Simulation summary

rVV10 gives tetragonal Br4 Sn1 Sr1 in P4/nmm (at a pressure of 1 GPa) a hole mass (harmonic mean over directions) of 0.974 m_e.